Computed values

1. PbRh2Cr in I4/mmm, (001) biaxial strain, ε = -1%: r2SCAN lattice strain perpendicular to the (001) planes 1.127 %
2. tetragonal strontium stannate in I4/mcm, (001) biaxial strain, ε = +1.5%: HSE06 lattice strain perpendicular to the (001) planes -0.965 %
3. Pt6ZnSb in P4/mmm, +1.2% biaxial strain in the (001) plane: r2SCAN lattice strain perpendicular to the (001) planes -1.555 %
4. Al2Mg6Sr in P4/mmm, (001) biaxial strain, ε = +0.75%: r2SCAN lattice strain perpendicular to the (001) planes -0.861 %
5. MgIn2SiN4 in I-42m, +1.6% biaxial strain in the (001) plane: HSE06 lattice strain perpendicular to the (001) planes -2.142 %
6. Ba3In2O6 in I4/mmm, -1.6% biaxial strain in the (001) plane: r2SCAN lattice strain perpendicular to the (001) planes 1.228 %
7. EuNiSn3 in I4mm, -0.8% biaxial strain in the (001) plane: PBEsol lattice strain perpendicular to the (001) planes 0.744 %
8. AuSr2LiO4 in P4/mmm, (001) biaxial strain, ε = +1%: HSE06 lattice strain perpendicular to the (001) planes -0.350 %
9. V3B2 in P4/mbm, (001) biaxial strain, ε = -0.8%: r2SCAN lattice strain perpendicular to the (001) planes 0.457 %
10. Cr2YSi2 in I4/mmm, (001) biaxial strain, ε = -2%: PBEsol lattice strain perpendicular to the (001) planes 1.334 %
11. TiNi2Pt in P4/mmm, +1.5% biaxial strain in the (001) plane: r2SCAN lattice strain perpendicular to the (001) planes -1.575 %
12. ZnPt3Sc4 in P4/mmm, (001) biaxial strain, ε = +0.8%: r2SCAN lattice strain perpendicular to the (001) planes -0.781 %
13. AuPd2Pt in P4/mmm, (001) biaxial strain, ε = +1%: r2SCAN lattice strain perpendicular to the (001) planes -1.556 %
14. PtPd2Tl in P4/mmm, +0.8% biaxial strain in the (001) plane: r2SCAN lattice strain perpendicular to the (001) planes -1.210 %
15. Pt3Co3MoTi in P-4m2, (001) biaxial strain, ε = -1.5%: PBEsol lattice strain perpendicular to the (001) planes 1.525 %
16. Al2Ir2FeMnNb2 in P-4m2, (001) biaxial strain, ε = -0.75%: PBEsol lattice strain perpendicular to the (001) planes 0.814 %
17. AlAu5 in P4/mmm, (001) biaxial strain, ε = -0.8%: r2SCAN lattice strain perpendicular to the (001) planes 0.930 %
18. SnCd2La5 in I4/mcm, (001) biaxial strain, ε = -1.2%: r2SCAN lattice strain perpendicular to the (001) planes 1.329 %
19. PtNiNb2 in P2/m, (001) biaxial strain, ε = +1.5%: r2SCAN lattice strain perpendicular to the (001) planes -1.279 %
20. BaSrTi2O6 in P4/mmm, +1.6% biaxial strain in the (001) plane: r2SCAN lattice strain perpendicular to the (001) planes -1.009 %
21. GaMn2Ta in P4/mmm, (001) biaxial strain, ε = +1.2%: PBEsol lattice strain perpendicular to the (001) planes -1.619 %
22. PdFe2Ti3 in P4/mmm, (001) biaxial strain, ε = +3%: r2SCAN lattice strain perpendicular to the (001) planes -3.314 %
23. ordered SrZn2Ge0.5Si1.5 in P-4m2, (001) biaxial strain, ε = +2%: r2SCAN lattice strain perpendicular to the (001) planes -1.206 %
24. Al4Co5 in I4/mmm, (001) biaxial strain, ε = -1.5%: PBEsol lattice strain perpendicular to the (001) planes 1.569 %